DFT results

Task: estimate the r2SCAN result for an H atom (neighbours Ga at 1.63 Å (which has 3 O), In at 2.36 Å (5 O); nearest O at 2.60 and 2.65 Å) at an O vacancy holding one H (charge 0; as H on metal; the missing O was bonded to 1 In and 2 Ga; nearest metals Ga at 1.8 Å, Ga at 2.2 Å, In at 2.2 Å, Ga at 2.9 Å and Ga at 3.3 Å) in a-InGaO (In:Ga = 1:5) (remark: not checked against measurements; a learned potential made the glass; it may ionize in a larger cell; this form is never the stable one in HSE06).
Answer: ¹H isotropic hyperfine coupling constant 4.3 MHz, principal value of A(¹H) with the smallest magnitude 3.2 MHz, ¹H HFCC (intermediate-magnitude principal component) 3.4 MHz and principal ¹H hyperfine coupling constant of greatest magnitude 6.3 MHz

Task: estimate the LAK on r2SCAN geometries result for an H atom (neighbours Zn at 1.64 Å (which has 2 O), In at 2.01 Å (4 O); nearest O at 2.74 and 2.80 Å) at an O vacancy holding one H (charge 0; as H on metal; the missing O was bonded to 1 In and 2 Zn; nearest metals Zn at 1.5 Å, Zn at 2.2 Å, In at 2.3 Å, Ga at 3.0 Å and Zn at 3.4 Å) in amorphous InGaZnO4 of low density (5.53 g/cm³) (remark: not checked against measurements; a learned potential made the glass; it may ionize in a larger cell; this form is never the stable one in HSE06).
Answer: ¹H isotropic hyperfine coupling constant 125 MHz, principal value of A(¹H) with the smallest magnitude 118 MHz, ¹H HFCC (intermediate-magnitude principal component) 120 MHz and principal ¹H hyperfine coupling constant of greatest magnitude 139 MHz